(010)-oriented Y2Rh3Ge5 surface [Ibam], top layer Ge, then Rh; r²SCAN; specific surface energy: 1.22 J/m^2
(0001)-oriented molybdenum dinitride surface [P-6m2], top layer N, then Mo; r²SCAN; specific surface energy: 2.05 J/m^2
(0001)-oriented 1T-tantalum(IV) selenide surface [P-3m1], top layer Se, then Ta; r²SCAN+rVV10; specific surface energy: 0.20 J/m^2
(10-1)-oriented LaAsO3 surface [P21/m], top layer As, then 2 O; r²SCAN; specific surface energy: 0.56 J/m^2